PET-OMat-S (machine-learned potential) predicts that Al2CuMo (P4/mmm) has an elastic stiffness c44 of 101.8 GPa, a νH of 0.279, a polycrystalline longitudinal sound velocity of 6.290 km s⁻¹, a transverse sound velocity vt of the polycrystalline aggregate of 3.484 km s⁻¹ and a θD^el of 478.0 K.
GGA-PBEsol gives Al2S3 (C2/m) a volume per atom of 17.7 A^3/atom.
r2SCAN meta-GGA predicts that GaGePt4 (P4/mmm) has a volume per atom of 16.4 A^3/atom.
r²SCAN+rVV10 gives Ag2SSiSrTe3 (Cm) (remark: doubtful: it relaxed to a cell whose proportions differ from the given one's by over 8%) a volume per atom of 28.7 A^3/atom.
rev-vdW-DF2+SOC gives Ba2BiO6Os (R-3) (remark: not the ground state) a magnetization M of 0.26 Bohr magnetons per atom.
When unstrained NW (phase not stated) is measured, the density is 15940 kg/m³. r2SCAN meta-GGA gives NW (Pm-3m) (-1% (001) biaxial strain) a D_calc of 14.53 g/cm3, a ⟨dNN⟩ of 2.030 angstrom, a shortest center-to-vertex distance in the W coordination polyhedron of 2.030 angstrom, a longest W bond length in the first coordination shell of 2.057 angstrom and an out-of-plane strain ε⊥ for the (001) orientation of 0.350 %.
HSE06 hybrid DFT predicts that CaSnSr (Pnma) has a formation energy of -0.74 eV per atom.
WC+SOC gives Ca2PtSe (P4/mmm) a direction-averaged hole mass mh (harmonic mean) of 0.250 m₀.
rigid-ion Morse (force field) predicts that alpha-quartz O2Si has a lowest optical-branch frequency at the BZ center (negative for an imaginary mode) of 166.1 cm-1.
r2SCAN meta-GGA gives B2BaMgO5 (C2) ((100)-plane biaxial strain: +1%, cell clamped out of plane) a strain-induced change in total energy of 1.162 meV atom⁻¹ and an average in-plane stress (tensile positive) of 1.387 GPa.
PET-OMat-S (machine-learned potential) predicts that Nb4Ta3 (I4/mmm) (-0.75% (110) biaxial strain) has a strain-induced change in total energy of 0.707 meV atom⁻¹ and an average in-plane stress (tensile positive) of -0.746 GPa.
r2SCAN meta-GGA predicts that ZrRuIrSi2 (I-4m2) has a ρ × λ parallel to the c axis of 10.88 10⁻¹⁶ Ω m².